{"formula": "single adatom of Ta at a step of type A (square microfacet) on Ni(111)", "xc": "RPBE", "remark": "the same calculation in r2SCAN+rVV10 missed its lab check on metal adatoms; the adatom is metastable, as it's lower once it enters or rearranges the surface", "adatom binding energy at the foot of the step, relative to the free atom (negative if bound) [eV]": -7.168}